First-principles data

Q: What does HSE06 on r2SCAN+rVV10 geometries give for NaCl-type Al0.67Sc0.33N with La substituting 16.7% of the cations (fully relaxed, single Al24Sc16La8N48 SQS) (remark: the same calculation in r2SCAN+rVV10 missed its lab check)?
A: The relative energy (wurtzite phase = 0) is 219.2 meV per formula unit.

Task: estimate the HSE06 on r2SCAN+rVV10 geometries result for zinc blende GaN co-doped with 25% Zn and 25% Hf on the cation sites (fully relaxed, single Ga24Zn12Hf12N48 SQS) (remark: not checked against measurements).
Answer: relative energy (wurtzite phase = 0) 37.5 meV per formula unit

Task: estimate the HSE06 on r2SCAN+rVV10 geometries result for layered hexagonal (held flat) Zn0.67Mg0.33O with uncompensated vacancies on 2.08% of the O sites (stress-free, one quasi-random Zn32Mg16O47 cell) (remark: not checked against measurements).
Answer: relative energy (wurtzite phase = 0) 69.4 meV per formula unit

Q: What does HSE06 on r2SCAN+rVV10 geometries give for AlN:Dy (33.3 cat%), layered hexagonal structure with the layers fixed flat (fully relaxed, single Al32Dy16N48 SQS) (remark: not checked against measurements)?
A: The relative energy (wurtzite phase = 0) is 221.5 meV per formula unit.

Q: What does GGA-PBEsol give for rock salt AlN with Ca on 8.33% of the cation sites and Zr on 8.33% of the cation sites (stress-free, one quasi-random Al40Ca4Zr4N48 cell) (remark: the same calculation in r2SCAN+rVV10 missed its lab check)?
A: The relative energy (wurtzite phase = 0) is 188.3 meV per formula unit.

Q: What does GGA-PBEsol give for rock salt AlN with B on 8.33% of the cation sites (stress-free, one quasi-random Al44B4N48 cell) (remark: the same calculation in r2SCAN+rVV10 missed its lab check)?
A: The relative energy (wurtzite phase = 0) is 300.1 meV per formula unit.

Q: What does r2SCAN+rVV10 give for NaCl-type ZnO with Ca substituting 25% of the cations (fully relaxed, single Zn36Ca12O48 SQS) (remark: this method missed its lab check)?
A: The relative energy (wurtzite phase = 0) is 43.3 meV per formula unit.

Task: estimate the HSE06 on r2SCAN+rVV10 geometries result for Al0.67Sc0.33N in the zinc blende structure with compensating vacancy concentrations of 2.08% on the cation sublattice and 2.08% on the nitrogen sublattice (fully relaxed, single Al31Sc16N47 SQS) (remark: not checked against measurements).
Answer: relative energy (wurtzite phase = 0) 139.4 meV per formula unit